compound; symmetry; system; theory; remark; vacuum work function [eV]
InPd2Hf; P4/mmm; (110) slab, 9.5 Å slab; r2SCAN+SOC; -; 4.25
Co4Pd; R-3m; (10-11) surface, 6.6 Å film; hybrid DFT (HSE06); doubtful: the cells may be in different spin or electronic states, so their differences needn't come from the stated change; 4.30
SnPd6Te2; P-62m; (10-10) slab, 19.3 Å slab; DFT (PBEsol); -; 4.63
BSe; -; neutral B vacancy in a sheet, 36-atom cell; DFT (PBEsol); doubtful; 5.11